Simulation summary

| crystal | system | functional | remark | result |
|---|---|---|---|---|
| Be at the Σ3 (111)[1-10] symmetric tilt grain boundary in fcc Cu | one solute atom per 0.66 nm² | PBEsol | the same calculation in r2SCAN missed its lab check | segregation energy from a substitutional site in bulk Cu (negative if bound) (most stable site) -0.01 eV |
| Pt segregant at the Ta-terminated Cu(111)/WC-type TaN(0001) coincidence interface | Γ = 1/0.66 atoms/nm², 4:3 interface supercell, twisted by 30°, TaN lattice strained -0.6% and -0.6% | r2SCAN | not checked against measurements; an idealized interface, with no sites tried inside the TaN | segregation energy from a substitutional site in bulk Cu (negative if bound) (most stable site) -0.39 eV |
| P at the coincidence interface of Cu(111) with N-terminated wurtzite AlN(000-1) | substituting for Cu 3.0 Å from the interface plane, one solute atom per 0.72 nm², matched at 13:9 surface cells, rotated by 13.9°, AlN strained by -2.2% and -2.2% | r2SCAN | not checked against measurements; an idealized interface, with no sites tried inside the AlN; the cell's two interfaces act on each other across the thin layer | segregation energy from a substitutional site in bulk Cu (negative if bound) -0.53 eV |
| Mg at the coincidence interface of Cu(001) with TiN(001) | one solute atom per 0.83 nm², matched at 13:9 surface cells, rotated by 33.7°, TiN strained by 1.5% and 1.5% | r2SCAN | not checked against measurements; an idealized interface, with no sites tried inside the TiN | segregation energy from a substitutional site in bulk Cu (negative if bound) (most stable site) -0.71 eV |
| Br at the Cu(111)/β-Si₃N₄(0001) coincidence interface | most stable interstitial site, one solute atom per 0.50 nm², matched at 9:1 surface cells, rotated by 0°, Si₃N₄ strained by -0.3% and -0.3% | r2SCAN | not checked against measurements; an idealized interface, with no sites tried inside the Si3N4 | segregation energy from a substitutional site in bulk Cu (negative if bound) 0.07 eV |